Calculated properties

Calculations on Zn ad-cluster of 3 atoms on Rh(111) (most stable structure located, not reacted with the substrate) with RPBE (remark: the same calculation in r2SCAN+rVV10 missed its lab check) yield an Eb = [n E_adatom/slab − E_cluster/slab − (n − 1) E_slab]/n of 0.05 eV, an energy cost of splitting off one atom as an isolated adatom of 0.13 eV, an excess energy per atom relative to the bulk metal of -0.55 eV and an Eb = (E_slab + n E_atom − E_cluster/slab)/n of 1.29 eV. Calculations on Au_4 on hydroxylated monoclinic HfO₂(1̄11), terminal OH density 2.3 nm⁻², bridging OH density 2.3 nm⁻² (most stable structure located, not reacted with the substrate) with HSE06+D3(BJ)//r2SCAN+rVV10 (remark: the same calculation in r2SCAN+rVV10 missed its lab check) yield an Eb = [n E_adatom/slab − E_cluster/slab − (n − 1) E_slab]/n of 1.41 eV, an Eb = (E_slab + n E_atom − E_cluster/slab)/n of 2.41 eV and a fragmentation energy into adsorbed clusters of 2 and 2 atoms of 0.67 eV.